compound	space group	system	functional	remark	smallest-magnitude principal value of the ¹³⁹La hyperfine tensor [MHz]	principal ¹³⁹La hyperfine coupling of second-largest magnitude [MHz]	principal ¹³⁹La hyperfine coupling of largest magnitude [MHz]
hexagonal La2O3	P-3m1	vacancy of O, charge -1, spin 1/2, on the O site with 6 La at a mean 2.73 Å, about C3v symmetry, nucleus: La with 6 O at 2.37 to 2.85 Å, 3.72 Å from the atom with the most spin, mean of 3 alike	hybrid DFT (HSE06)	hardly checked against measurements for such a metal; this charge is never the stable one; the defect's images may have set the spin's place; the orbital term is left out, and may be large; the isotropic part lacks core polarization	5.14	8.85	25.0